Calculated properties

* wurtzite AlN containing 8.33 at.% iron relative to total cations, fully relaxed, single Al₄₄Fe₄N₄₈ SQS, single domain: r2SCAN (remark: not checked against measurements) piezoelectric constant e33 1.40 C/m², piezoelectric constant e31 -0.55 C/m², piezoelectric constant e15 -0.27 C/m², piezoelectric constant e31,f of a clamped film -0.97 C/m²